Calculated properties

1. Pa2GeAs3 (P-4m2): r2SCAN meta-GGA L* 78, a* coordinate in CIELAB color space 0.00, colour coordinate b* -1, CIELAB chroma 1
2. Cu3In (Pmmn): r2SCAN meta-GGA L* 82, a* coordinate in CIELAB color space 21, colour coordinate b* 19, CIELAB chroma 28